{"compound": "(100) surface of silicon, initially bare with p(2×2) buckled dimers, after addition of 10.2 chlorine atoms per square nanometer", "system": "one impact of a neutral 50 eV Ar atom, normally incident, offset 0.1 Å from the centre of the widest interatomic gap at the top, straight-line path 0.29 Å from the Cl 1.1 Å below the top and 0.60 Å from the Si 3.0 Å below the top, Ts = 0 K, depth positive into the host from its highest atom, negative above", "method": "r²SCAN molecular dynamics", "remark": "one trajectory, not a mean", "ΔPE at 416.3 fs [eV]": 18.82, "ΔPE at 500.3 fs [eV]": 18.54}
{"compound": "4H-SiC", "space_group": "P63mc", "system": "B on C's site next to Be on Si's site, in its lowest form at each charge", "method": "DD-r²SCAN", "remark": "not checked against measurements", "ΔV_rel (q = -1, EF = EV) [Å^3]": 4.4, "relaxation volume of the defect with charge -1, electron chemical potential at the CBM [Å^3]": 3.9, "biaxial strain coefficient of the formation energy ((001) plane, tensile strain positive) in charge state -1, Fermi energy at the valence-band maximum [meV/%]": -56, "minimum ∂E_form/∂ε over orientations, uniaxial tension along [100] with lateral relaxation, charge state -1, Fermi level at Ev [meV/%]": -67, "maximum strain derivative of the defect formation energy over orientations, uniaxial tension along [100], charge state -1, Fermi level at the VBM [meV/%]": 0}
{"compound": "MoN", "space_group": "Pnma", "system": "solute Cr atoms, chemical potentials bounded by the elemental phases or spontaneous vacancy formation, competing compounds not considered", "method": "optB86b-vdW on r²SCAN geometries", "remark": "not checked against measurements; the perfect host can distort, which makes this less sure; this route is in doubt", "activation energy for interstitial diffusion at equilibrium under Mo-rich conditions, referenced to the most stable site [eV]": 7.74, "activation energy for interstitial diffusion at equilibrium under N-rich conditions, referenced to the most stable site [eV]": 8.81}
{"compound": "bare Ru(0001)", "system": "O atom (bonded to C and Si) of intact adsorbed (3-aminopropyl)triethoxysilane, coverage 0.63 per nm²", "method": "PBEsol ΔSCF on r²SCAN+rVV10 geometries", "remark": "its lab check passed, but had no case like this; the hole is probably overscreened in this small cell; a charge-transfer final state, so the main line may lie higher", "O 1s core-level binding energy (CLBE, Fermi-level reference, aligned to one measured peak) [eV]": 533.28}